{"compound": "α-cristobalite SiO₂(101) surface with 4.9 single silanol groups/nm²", "system": "reaction O-H* + Ti(C5Me5)(OMe)3 → O-Ti(C5Me5)(OMe)2* + MeOH (first ligand exchange), slab area 1.63 nm² per cell", "method": "r2SCAN+rVV10", "calculated final-state band gap Eg of the thin slab (with surface states, without any gas-phase product) [eV]": 3.63}
{"compound": "(0001)-oriented beta-Si₃N₄ with surface concentrations of 6.0 NH₂/nm2 and 6.0 NH/nm2", "system": "reaction Si-N-H* + Si2Cl6 → Si-N-Si(SiCl3)Cl2* + HCl (next cycle's ligand exchange; following N-H* + SiCl4 → N-SiCl3* + HCl and then N-SiCl3* + NH3 → N-SiCl2(NH2)* + HCl and then N-SiCl2(NH2)* + NH3 → N-SiCl(NH2)2* + HCl and then N-SiCl(NH2)2* + NH3 → N-Si(NH2)3* + HCl; the grafted Si is bonded to one NH of the surface; SiCl3 = trichlorosilyl), slab area 1.50 nm² per cell", "method": "HSE06-D3(BJ)//r2SCAN+rVV10", "calculated gap between the highest occupied and lowest unoccupied levels of the unreacted thin slab (surface states included) [eV]": 4.11, "top of the slab's occupied states referenced to vacuum before the step [eV]": -4.95, "position of the initial slab's lowest empty electronic state relative to E_vac [eV]": -0.84, "calculated transition-state bandgap of the thin slab with surface states included [eV]": 4.21, "calculated final-state band gap Eg of the thin slab (with surface states, without any gas-phase product) [eV]": 4.25, "post-reaction HOMO level of the slab relative to E_vac (any gaseous by-product removed) [eV]": -5.66}